- amorphous SiO2 surface bearing 1.4 free OH groups per square nanometer, etch step (*O)Si(OH)3 + H2O(g) → *OH + Si(OH)4(g) (H2O breaking the last Si-O back bond; once the site has reacted with 2 H2O), reacting Si initially has O nearest neighbors at 1.61, 1.63, 1.63 and 1.63 Å and loses its bond to the one at 1.63 Å, 1.45 nm² cell: r2SCAN+rVV10 (remark: not checked against measurements; one patch of a glass that a learned potential made; one site of one small amorphous model; the reference surface relaxed to a lower form; the surface is metastable, as it has a lower form) adsorption energy before reaction (negative if bound) -0.69 eV, reaction energy (from the separated reactants to the separated products) 0.99 eV, reaction energy (from the separated reactants to the adsorbed products, before desorption) -0.28 eV, desorption energy of the gaseous product 1.26 eV
- clean β2(2×4) reconstruction of InAs(001), reaction PH2C(CH3)3(g) → PHC(CH3)3* + H* (dissociative adsorption; PHC(CH3)3 goes to the In atom and H to the As atom) at a threefold atom at the trench's edge and the dimer atom that it bears (bare In and bare As), lateral cell area of 2.96 nm²: transition-state theory on r2SCAN+rVV10 (remark: this method missed its lab check on barriers) log10 of the rate constant of crossing the barrier in s⁻¹ (from the adsorbed state, 400 °C) 4.0, log10 of the rate constant of crossing the barrier in s⁻¹ (from the adsorbed state, 550 °C) 5.6, log10 of the rate constant of crossing the barrier in s⁻¹ (from the adsorbed state, 700 °C) 6.8